Simulation summary

Compound, Case, Functional, Remark, "ΔBE (Zr 3d, Fermi-referenced solid minus vacuum-referenced ZrF4 gas) [eV]"
"metal–insulator–metal stack of o-Hf0.5Zr0.5O2 and two W(001) contacts, enriched in oxygen by 6.0 atoms per nm²", Zr atom (bonded to 6 O at 2.03 to 2.25 Å and 1 F at 2.09 Å; bonded to the added F; 3.2 Å into the orthorhombic Hf0.5Zr0.5O2 from the electrode's outer plane that the polarization points towards) at interstitial F (2.5 Å into the orthorhombic Hf0.5Zr0.5O2 from the electrode's outer plane that the polarization points towards) in a stack, r²SCAN ΔSCF, "atoms' shifts narrowly missed their lab check; one small model of the interface; the stack has a lower, rebuilt form; includes a wider rearrangement of the stack; a final state screened by an electron from the metal, up to 1 eV under the poorly screened one; the oxide's binding energies are probably too high", -9.14
orthorhombic Hf0.5Zr0.5O2 thin film between (111)-oriented TiN electrodes, "Zr atom (bonded to 4 O at 2.08 to 2.23 Å, 1 H at 2.17 Å and 1 Ti at 3.06 Å; bonded to the added H; 2.8 Å into the orthorhombic Hf0.5Zr0.5O2 from the electrode's outer plane that the polarization points towards) at interstitial H (1.8 Å into the orthorhombic Hf0.5Zr0.5O2 from the electrode's outer plane that the polarization points towards) in a stack", LAK ΔSCF on r²SCAN geometries, "atoms' shifts narrowly missed their lab check; one small model of the interface; the stack's own moments are left out; a final state screened by an electron from the metal, up to 1 eV under the poorly screened one; the oxide's binding energies are probably too high", -10.06